When Al(dmap)I2 adsorbed on Al/Cu-terminated θ-CuAl2(101) (dmap: 1-dimethylamino-2-propoxide) is calculated with optB88-vdW//rev-vdW-DF2 (remark: the same calculation in rev-vdW-DF2 missed its lab check on binding energies; some starts fell apart, so it may be short-lived), the free energy of adsorption with harmonic vibrational contributions at 200 °C and 10 Pa is -0.16 eV, the free energy of adsorption with harmonic vibrational contributions at 300 °C and 10 Pa is 0.14 eV and the free energy of adsorption with harmonic vibrational contributions at 400 °C and 10 Pa is 0.43 eV.